With M06-HF, we obtain for LaYMo2N6 (space group Pm, #6) (-1.2% uniaxial strain along [001]) a calculated min. direct gap of 7.976 eV.
Calculations on chalcopyrite LiInTe2 (space group I-42d) (+1.6% biaxial strain in the (110) plane) with GGA-PBEsol yield a calculated min. direct gap of 1.391 eV. When unstrained LiInTe2 (chalcopyrite, I-42d) is measured, the band gap is 1.46 eV.
With HSE06, we obtain for Ti2N2O (space group Cmc21) a calculated min. direct gap of 3.313 eV.
Calculations on In2GaAl2Sb5 (space group R3m, #160) (at 1 GPa) with B1WC yield a calculated min. direct gap of 0.683 eV.
With HSE06, we obtain for CdZn3S3Te (space group P3m1) (-0.75% uniaxial strain along [1-100]) a calculated min. direct gap of 1.074 eV, an E_strain of 0.291 meV atom⁻¹ and a stress along the uniaxial loading direction (positive for tension) of -0.528 GPa.
Calculations on hafnium germanate (HfGeO4) (space group C2/m, #12) with HSE06 yield a calculated min. direct gap of 5.738 eV.
With HSE06, we obtain for lithium indium disulfide (LiInS2) (space group P-4m2, #115) a calculated min. direct gap of 2.986 eV. When LiInS2 (orthorhombic, Pna21) is measured, the band gap is 3.57 eV.
Calculations on ZnCu2SiS4 (space group Pmn2_1, #31) with r²SCAN yield a calculated min. direct gap of 1.787 eV. In experiments on it, the smallest direct gap is 3.32 eV (wurtz-stannite, 300 K).
With r²SCANh, we obtain for Ag2InGaO4 (space group P-3m1, #164) a calculated min. direct gap of 2.534 eV.
Calculations on Ba2MgCdZn2Se6 (space group C2/m, #12) with r²SCAN yield a calculated min. direct gap of 2.412 eV.
Calculations on TlSbF6 (space group C2/m) with GGA-PBEsol yield a calculated min. direct gap of 4.384 eV.
With DD-PBE0, we obtain for FrScTe2 (space group P6_3/mmc, #194) a calculated min. direct gap of 1.931 eV.
With r²SCAN50, we obtain for Ga4P3As (space group P-43m, #215) a calculated min. direct gap of 3.947 eV.
Calculations on HgAlSeI (space group P3m1, #156) with WC yield a calculated min. direct gap of 0.827 eV.
With r²SCAN, we obtain for MgZnSeS (space group P1, #1) (on the lattice of MgCdSeS) a calculated min. direct gap of 1.947 eV.
Calculations on Hg2Zn4S3Te3 (space group P3m1) with PBEsol0 yield a calculated min. direct gap of 0.614 eV.
Calculations on germanium (Ge) (space group Cmcm, #63) with r²SCAN yield a calculated min. direct gap of 0.502 eV.
With HSE06+D3(BJ), we obtain for W3MoS3Se5 (space group P3m1, #156) (+2% biaxial strain in the (0001) plane) a calculated min. direct gap of 1.065 eV.
Calculations on BiRhCl6 (space group C2, #5) (on the lattice of BiRhBr6) with HSE06+D3(BJ) yield a calculated min. direct gap of 2.946 eV.
Calculations on BaAu2SiTe3Se (space group P1) with PBEsol+D3 yield a calculated min. direct gap of 0.558 eV.
Calculations on RbSbO2 (space group C2/c, #15) (on the lattice of CsSbO2) with revPBE0 yield a calculated min. direct gap of 4.082 eV.
With HSE06, we obtain for K3Ag3P2 (space group R-3m, #166) (on the lattice of K3Ag3As2) a calculated min. direct gap of 1.858 eV.
With HSE06, we obtain for CdTlAs3O6 (space group R3) a calculated min. direct gap of 4.063 eV.
With HSE06, we obtain for In2Ga3BP6 (space group Pmm2, #25) a calculated min. direct gap of 1.106 eV and a hole conductivity effective mass (directional harmonic mean) of 0.262 m₀.
Calculations on HP-Bi2O3 (space group P31c) (+0.8% biaxial strain in the (10-10) plane) with r²SCANh+SOC yield a calculated min. direct gap of 2.705 eV, an E_strain of 0.592 meV atom⁻¹ and an average in-plane normal stress (+ tensile, − compressive) of 0.719 GPa. Experiment gives unstrained Bi2O3 (β, tetragonal, P-421c) a band gap of 2.58 eV.
Calculations on In5GaAs6 (space group P31m, #157) with r²SCANh yield a calculated min. direct gap of 0.582 eV.
Calculations on NbIrPb (space group F-43m, #216) with HSE12s yield a calculated min. direct gap of 1.954 eV.
Calculations on Al8P4As3Sb (space group P3m1, #156) (-2.25% uniaxial strain along [11-20], other dimensions held) with r²SCAN yield a calculated min. direct gap of 0.865 eV.
Calculations on Cd2Be4SOTe4 (space group C2, #5) with HSE06 yield a calculated min. direct gap of 1.592 eV.
With HSE06, we obtain for CuMg2AlS4 (space group I-4, #82) a calculated min. direct gap of 3.470 eV.
Calculations on CaAgSeCl (space group R-3m, #166) with r²SCAN+D3(BJ) yield a calculated min. direct gap of 2.094 eV.
Calculations on LaTaO4 (space group C2/m) (on the lattice of LuTaO4) with HSE06 yield a calculated min. direct gap of 5.591 eV.